Computed values

crystal; system; theory; remark; isotropic hyperfine coupling a_iso(¹H) [MHz]; principal value of A(¹H) with the smallest magnitude [MHz]; ¹H hyperfine coupling tensor principal component (intermediate in magnitude) [MHz]; largest-magnitude principal value of the ¹H hyperfine tensor [MHz]
amorphous InGaZnO4 of low density (5.53 g/cm³); "H atom (neighbours In at 1.68 Å (which has 3 O); nearest O at 2.36 and 2.58 Å) at an O vacancy holding one H (charge 0; as H on metal; the missing O was bonded to 2 In and 1 Zn; nearest metals In at 1.9 Å, In at 2.3 Å, Zn at 2.4 Å, In at 3.2 Å and Zn at 3.3 Å)"; LAK on r²SCAN geometries; "not checked against measurements; a learned potential made the glass; this form is never the stable one in HSE06"; 80.6; 79.3; 79.6; 83.1